Simulation summary

## alpha-Al2O3 in R-3c, Hf on Al's site next to Hf on Al's site, charge +1, spin 1/2, about D3 symmetry, nucleus: Al with 6 O at 1.84 to 1.97 Å, 3.27 Å from the atom with the most spin, mean of 6 alike
HSE06 results
remark: the isotropic part lacks core polarization
a_iso(²⁷Al): 0.67 MHz
axial part b of the aluminum-27 hyperfine interaction (A∥ = A_iso + 2b): 0.30 MHz

## wurtzite AlN in P63mc, Mg on Al's site next to Y on Al's site, charge +1, spin 1, about C1 symmetry, nucleus: Al with 4 N at 1.85 to 1.91 Å, 1.91 Å from the atom with the most spin
PBEsol on HSE06 geometries results
remark: the isotropic part lacks core polarization
a_iso(²⁷Al): -9.20 MHz
axial part b of the aluminum-27 hyperfine interaction (A∥ = A_iso + 2b): 0.71 MHz